Calculated properties

We ran r²SCAN+rVV10, from the Fermi surface on hexagonal Sm₆Ni₂₀As₁₃ [P-6] and found that its average plasma frequency is 2.01 eV.
We ran r²SCAN, from the Fermi surface on hexagonal ZrTi [P-6m2] and found that its average plasma frequency is 3.77 eV.
We ran r²SCAN, from the Fermi surface on Au2SnSb [P4/mmm] and found that its average plasma frequency is 9.39 eV.
We ran r²SCAN, from the Fermi surface on trigonal SnBi₂Sb₂ [P-3m1] and found that its average plasma frequency is 2.26 eV.
When pyrite-type gold diantimonide is calculated with r²SCAN, from the Fermi surface, the average plasma frequency is 4.88 eV.
When cubic Ti₃AgN [Pm-3m] is calculated with r²SCAN, from the Fermi surface, the average plasma frequency is 2.49 eV.
We ran r²SCAN, from the Fermi surface on cubic VCoSb [F-43m] and found that its average plasma frequency is 1.90 eV.
We ran r²SCAN+D4, from the Fermi surface on tetragonal HfBi [P4/nmm] and found that its average plasma frequency is 4.41 eV.
We ran r²SCAN, from the Fermi surface on tetragonal Zr₂CoGa₈ [P4/mmm] and found that its average plasma frequency is 4.96 eV.
We ran r²SCAN+rVV10, from the Fermi surface on orthorhombic Sc₅Os₂In₄ [Pbam] and found that its average plasma frequency is 3.26 eV.
We ran r²SCAN+rVV10, from the Fermi surface on monoclinic Sb₅Se₅S₂ [C2/m] and found that its average plasma frequency is 2.84 eV.
When rhombohedral MgTaC₂ [R-3m] is calculated with r²SCAN, from the Fermi surface, the average plasma frequency is 5.17 eV.